DFT results

When the loss of one H atom from adsorbed HCOOH to the Rh(211) surface, leaving HCOO* and H*, at a CH2CHCH2 precoverage of 2.8 per nm² (1.07 nm² cell) is calculated with optB88-vdW//rev-vdW-DF2 (remark: the same calculation in rev-vdW-DF2 missed its lab check on clean surfaces' barriers), the intrinsic activation energy of the surface step, from the adsorbed reactant is 0.26 eV, the activation barrier for the back reaction starting from separately adsorbed products is 1.04 eV and the transition-state destabilization relative to the clean surface, both energies referenced to the gas (positive = less stable) is 0.25 eV.
We ran rev-vdW-DF2 on the reaction CH3OH* → CH3* + OH* on Ru(10-15) precovered with 1.2 dmbd per nm² (1.69 nm² cell, dmbd: 2,3-dimethylbutadiene) (remark: this method missed its lab check on clean surfaces' barriers) and found that its intrinsic activation energy of the surface step, from the adsorbed reactant is 1.28 eV, its activation barrier for the back reaction starting from separately adsorbed products is 2.76 eV and its energy of the activated complex relative to the reactant in the gas phase is 0.33 eV.
When the reaction Ir(cyclo[CCH2CH2CHCHCH2CH2CH])(MeCp)* → Ir(MeCp)* + cyclo[CCH2CH2CHCHCH2CH2CH]* on Ir(111) precovered with 3.7 N per nm² (1.61 nm² cell) is calculated with r2SCAN+rVV10//rev-vdW-DF2 (remark: the same calculation in rev-vdW-DF2 missed its lab check on clean surfaces' barriers; an adsorbate's ring lies on the surface, and has nearly left its metal; DFT didn't follow the whole path), the intrinsic activation energy of the surface step, from the adsorbed reactant is 1.98 eV.